First-principles data

Task: estimate the DFT-r2SCAN result for As for Si in plane 2 (site 1, with 1 Ti and 4 Si as neighbours) at a contact of amorphous Ti0.50Si0.50 on Si, sample 7.
Answer: volume expansion caused by the dopant 1.88 Å³, residual energy (dopant removed) 0.00089 eV and residual volume change after dopant removal (absolute value) 0.11 Å³

Q: What does DFT-r2SCAN give for substitutional B on Si site 1 of plane 2, with 4 Si nearest neighbors, in sample 23 of an amorphous Ti0.50Si0.50 contact to Si?
A: The volume expansion caused by the dopant is -9.98 Å³, the residual energy (dopant removed) is 8e-05 eV and the residual volume change after dopant removal (absolute value) is 0.11 Å³.

Task: estimate the DFT-r2SCAN result for P for Si in plane 4 (site 2, with 1 Ge and 3 Si as neighbours) at a contact of amorphous Ti0.50(Si,Ge)0.50 on Si0.5Ge0.5, wide sample 3.
Answer: volume expansion caused by the dopant -0.397 Å³, residual energy (dopant removed) -0.00018 eV and residual volume change after dopant removal (absolute value) 0.25 Å³